1. Ba(OH)Br [Pnma], interstitial Br: HSE06 (1+/0) level relative to the valence band maximum 1.99 eV, (1+/0) level's depth below the conduction band minimum 3.76 eV, (0/1−) level relative to the valence band maximum 2.18 eV, (0/1−) level's depth below the conduction band minimum 3.57 eV
2. CaNiAs(10-10) surface [P-6m2], top layer Ni, then As: r2SCAN electron work function 4.4 eV